cubic Mg3Pd3As4 (P-43m, no. 215)
functional: r²SCAN
electronic DOS in a window of about ±0.2 eV centered on the Fermi energy: 0.521 states/eV per atom

tetragonal NiCu2Zn (P4/mmm, no. 123), +2% biaxial strain in the (001) plane
functional: GGA-PBEsol
electronic DOS in a window of about ±0.2 eV centered on the Fermi energy: 0.286 states/eV per atom
Fermi velocity averaged over the Fermi surface: 6.473 10⁵ m/s
energy difference ΔE with respect to the unstrained lattice: 4.978 meV atom⁻¹
average in-plane stress (tensile positive): 3.358 GPa

tetragonal MnZnO2 (I41/amd, no. 141)
functional: GGA-PBE
electronic DOS in a window of about ±0.2 eV centered on the Fermi energy: 0.083 states/eV per atom
degree of spin polarisation around EF: 66.48 %
largest local spin magnetic moment μ_spin: 4.342 Bohr magnetons

Sc2YBAs4 (Pmmm), at 5 GPa
functional: GGA-PBE
electronic DOS in a window of about ±0.2 eV centered on the Fermi energy: 0.338 states/eV per atom

Hf2MoRu3Si3 (Amm2)
functional: BLYP
electronic DOS in a window of about ±0.2 eV centered on the Fermi energy: 0.630 states/eV per atom

cubic MoMn (Pm-3m, no. 221)
functional: GGA-PBE
electronic DOS in a window of about ±0.2 eV centered on the Fermi energy: 1.500 states/eV per atom
Fermi velocity averaged over the Fermi surface: 3.311 10⁵ m/s
ΔE relative to Cmmm: 33.01 meV atom⁻¹

PtPdIr2Si4 (Pm)
functional: GGA-PBE
electronic DOS in a window of about ±0.2 eV centered on the Fermi energy: 0.154 states/eV per atom

cubic VCl (Fm-3m, no. 225)
functional: SCAN
remark: not the ground state
electronic DOS in a window of about ±0.2 eV centered on the Fermi energy: 0.802 states/eV per atom
Fermi velocity averaged over the Fermi surface: 4.645 10⁵ m/s
degree of spin polarisation around EF: 63.40 %
largest local spin magnetic moment μ_spin: 2.937 Bohr magnetons